Calculated properties

1. Rb2Hg7 [P-3m1, No. 164]: r²SCAN shear modulus 5.4 GPa, Young's modulus 14.6 GPa, Poisson ratio 0.36, density 9.26 g/cm³, hydrostatic bulk modulus 16.9 GPa, universal anisotropy index 0.97
2. Ba2AuGe [Cmcm, No. 63]: r²SCAN shear modulus 13.4 GPa, Young's modulus 34.5 GPa, Poisson ratio 0.28, density 6.33 g/cm³, hydrostatic bulk modulus 24.5 GPa, universal anisotropy index 1.7
3. SrRu2O8 [R-3, No. 148]: r²SCAN shear modulus 13.7 GPa, Young's modulus 34.5 GPa, Poisson ratio 0.26, density 3.97 g/cm³, hydrostatic bulk modulus 24.1 GPa, universal anisotropy index 4.3
4. NdNiB5O10 [P21/c, No. 14]: r2SCAN+U shear modulus 83.9 GPa, Young's modulus 216 GPa, Poisson ratio 0.28, density 4.46 g/cm³, hydrostatic bulk modulus 163 GPa, universal anisotropy index 0.53
5. braunite (Mn7SiO12): r2SCAN+U shear modulus 66.4 GPa, Young's modulus 178 GPa, Poisson ratio 0.34, density 4.77 g/cm³, hydrostatic bulk modulus 183 GPa, universal anisotropy index 0.29 [measured: density 4.8 g/cm³ (braunite)]
6. La2Zn3In3 [Pmmm, No. 47]: r²SCAN shear modulus 29.4 GPa, Young's modulus 74.6 GPa, Poisson ratio 0.27, density 6.92 g/cm³, hydrostatic bulk modulus 54.0 GPa, universal anisotropy index 0.57
7. Ca5Sb3 [P63/mcm, No. 193]: r2SCAN+rVV10 shear modulus 29.0 GPa, Young's modulus 70.2 GPa, Poisson ratio 0.21, density 3.85 g/cm³, hydrostatic bulk modulus 38.7 GPa, universal anisotropy index 0.45
8. Sc2Co3Si5 [C2/c]: r²SCAN shear modulus 90.2 GPa, Young's modulus 228 GPa, Poisson ratio 0.26, density 4.99 g/cm³, hydrostatic bulk modulus 160 GPa, universal anisotropy index 0.18